Computed values

- Ru$_{7}$Rh$_{2}$Pt$_{5}$ (P3m1, trigonal), Au dopant on a Pt site (site 2 of 5), 20% Au: HSE electronic DOS in a window of about ±0.4 eV centered on the Fermi energy 0.866 states/eV per atom
- Y$_{2}$BiCu$_{3}$O$_{6}$ (C2/m, monoclinic): HSE average distance d$_{avg}$ from Y to the 6 nearest atoms 2.281 Å, average distance d$_{avg}$ from Bi to the 6 nearest atoms 2.384 Å
- In$_{3}$CuAl$_{3}$Ge$_{2}$ (P$\bar{6}$2m, hexagonal): PET-OMat-S (machine-learned potential) bulk modulus K 55 GPa
- TiV$_{5}$ (Cmmm, orthorhombic): GGA-PBEsol bulk modulus K 176 GPa
- K5AuI4 (I4/mmm), (100) surface, 9.8 Å film: HSE ⟨d$_{NN}$⟩ 3.439 Å, slab thickness between the outermost nuclei 7.689 Å, closest atom–atom distance 3.357 Å
- Ag$_{2}$GeS$_{2}$Te(010) surface (Imm2, orthorhombic), 11.9 Å film: r²SCAN valence band maximum below the vacuum level 5.14 eV
- Ti$_{5}$Ru$_{4}$Ga (P4/mmm, tetragonal): r2SCAN-L electronic DOS in a window of about ±0.4 eV centered on the Fermi energy 0.603 states/eV per atom
- Co$_{3}$GaAl$_{2}$ (P4/mmm, tetragonal): GGA-PBEsol elastic constant C$_{33}$ 296.1 GPa, elastic constant C$_{44}$ 143.6 GPa, Poisson's ratio ν$_{H}$ in the Hill approximation 0.266, longitudinal sound speed in the polycrystalline material 6.822 km s⁻¹, S-wave velocity of the polycrystalline material 3.852 km s⁻¹, θ$_{D}$ from the mean sound velocity 568.2 K
- CsRbAuCl(11$\bar{2}$0) surface (R3m, rhombohedral), 14.4 Å film: HSE valence band maximum below the vacuum level 4.75 eV
- TaNb4Si3 (I4/mcm): GGA-PBEsol electronic DOS in a window of about ±0.4 eV centered on the Fermi energy 0.552 states/eV per atom, modulus of rigidity (Hill average) 116.7 GPa, polycrystalline Young's modulus (Hill) 294.9 GPa, elastic constant C$_{11}$ 406.1 GPa, elastic constant C$_{12}$ 130.6 GPa, elastic constant C$_{13}$ 112.2 GPa
- KCrTe2 (R-3m): B3LYP largest local spin magnetic moment μ$_{spin}$ 3.296 Bohr magnetons
- MnFe$_{2}$F$_{8}$(110) surface (I$\bar{4}$2m, tetragonal), 10.0 Å film: HSE (remark: not the ground state) calculated bandgap 2.61 eV
- ScNi2Sb (Fm-3m), Si substituting for Sb, 1 in 8: revTPSS electronic DOS in a window of about ±0.4 eV centered on the Fermi energy 0.483 states/eV per atom
- WAs(110) surface (I4$_{1}$md, tetragonal), 3.5 Å film: r2SCAN+rVV10 (remark: doubtful: it includes the strain energy of another functional's geometry) surface formation energy 1.66 J m⁻²
- BaAuBiSe$_{3}$(010) surface (P2$_{1}$/m, monoclinic), 4.2 Å film: SCAN+rVV10 (remark: doubtful: the cells may differ in a second way, such as a distortion that only some of them made, so their differences needn't come from the stated change) valence band maximum below the vacuum level 4.89 eV
- Cs2Pd2CoS4 (Fmmm), neutral Co vacancy, 36-atom cell: r²SCAN average outward movement of the atoms coordinating the defect site 0.255 Å, largest host-atom relaxation distance 0.302 Å
- NaZnAsO$_{4}$ (sodium zinc arsenate) (I$\bar{4}$, tetragonal), (100) face, 7.7 Å film: HSE valence band maximum below the vacuum level 8.30 eV
- Ca$_{3}$SiO$_{5}$ (tricalcium silicate) (P6$_{3}$mc, hexagonal), Al dopant on a Si site, 1 in 4: r²SCAN unit cell dimension a 7.290 Å, unit cell dimension c 5.261 Å, average distance from the dopant site to its 4 nearest neighbors 1.763 Å, change in average atomic volume -1.117 %
- CoNiInSb (P21): LDA electronic DOS in a window of about ±0.2 eV centered on the Fermi energy 0.614 states/eV per atom
- Pb$_{2}$GeBr$_{6}$ (C2/m, monoclinic): r2SCAN+rVV10 unit cell dimension a 7.345 Å, length of lattice vector b 4.242 Å, unit cell dimension c 19.22 Å, calculated density 5.403 g/cm^3, ⟨d$_{NN}$⟩ 2.968 Å, average distance d$_{avg}$ from Ge to the 6 nearest atoms 2.863 Å
- V4C3 (Cmmm), neutral C vacancy (site 2 of 2), 28-atom cell: HSE electronic DOS in a window of about ±0.4 eV centered on the Fermi energy 0.469 states/eV per atom
- RhBr$_{3}$ (rhodium(III) bromide) (C2/m, monoclinic), nanosheet, 1 layer: HISS electron affinity χ 4.14 eV
- SrCrF$_{6}$(11$\bar{2}$0) surface (R$\bar{3}$m, rhombohedral), 7.1 Å film: r²SCAN valence band maximum below the vacuum level 8.14 eV
- Ba$_{2}$Rh (P$\bar{3}$m1, trigonal): HSE electronic DOS in a window of about ±0.2 eV centered on the Fermi energy 0.569 states/eV per atom, mean magnitude of the group velocity on the Fermi surface 5.188 10⁵ m/s